First-principles data

Calculations on the etch step CCl4(g) → CCl3 (on 1 Sr) + Cl (on 2 Sr), where the CCl3 is held only through its Cl, with no bond from its C to the surface (CCl4 breaking its C-Cl bond) on SrO termination of the clean tetragonal SrTiO<sub>3</sub>(001) surface (1.21 nm² supercell) with r²SCAN+rVV10 (remark: a structure isn't fully relaxed) yield a Bader charge of the reacting Sr atom in the activated complex of 1.64 e, a Bader charge of the reacting O atom in the activated complex of -1.30 e, a Bader charge of the reacting C atom in the activated complex of 0.37 e and a Bader charge of the reacting Cl atom in the activated complex of -0.82 e.